Cd$_3$Se$_2$S (Cc)
functional: r2SCAN+rVV10
crystal density: 5.36 g/cm3
formation energy ΔE$_{cp}$ relative to the most competing phases: 3 meV atom⁻¹
energy of cohesion: 2.82 eV per atom

chalcopyrite silver gallium telluride
functional: DFT (r2SCAN)
crystal density: 5.85 g/cm3
formation energy ΔE$_{cp}$ relative to the most competing phases: -42 meV atom⁻¹
energy of cohesion: 2.90 eV per atom
experiment: density 6.05 g/cm³ (chalcopyrite, X-ray), cohesive energy 2.81 eV per atom (heat of atomization)

calcium scandium tantalum oxide (Ca$_7$ScTa$_{32}$O$_{88}$) (P312)
functional: DFT (r2SCAN)
crystal density: 7.61 g/cm3
formation energy ΔE$_{cp}$ relative to the most competing phases: 10 meV atom⁻¹
energy of cohesion: 7.29 eV per atom
electronic DOS g(E$_F$): 0.15 per eV per atom

Sr-Pt-In compound Sr$_3$Pt$_4$In$_4$ (Immm)
functional: DFT (r2SCAN)
crystal density: 9.59 g/cm3
formation energy ΔE$_{cp}$ relative to the most competing phases: -1 meV atom⁻¹
energy of cohesion: 4.28 eV per atom
electronic DOS g(E$_F$): 0.43 per eV per atom

rubidium manganese iron fluoride (Rb$_{16}$MnFe$_{15}$F$_{48}$) (Fmmm)
functional: r2SCAN+U
crystal density: 4.50 g/cm3
formation energy ΔE$_{cp}$ relative to the most competing phases: 0 meV atom⁻¹

Ga2AlN3 (Imm2)
functional: DFT (PBEsol)
crystal density: 5.21 g/cm3
formation energy ΔE$_{cp}$ relative to the most competing phases: 12 meV atom⁻¹

double perovskite Sr$_2$ScSbO$_6$ (P2$_1$/c)
functional: DFT (r2SCAN)
crystal density: 5.58 g/cm3
formation energy ΔE$_{cp}$ relative to the most competing phases: -94 meV atom⁻¹
energy of cohesion: 5.69 eV per atom
experiment: Sr2ScSbO6 (tetragonal): density 5.49 g/cm³

Th2AuZn3 (Fmmm)
functional: DFT (r2SCAN)
crystal density: 10.93 g/cm3
formation energy ΔE$_{cp}$ relative to the most competing phases: 10 meV atom⁻¹
energy of cohesion: 3.72 eV per atom
electronic DOS g(E$_F$): 0.82 per eV per atom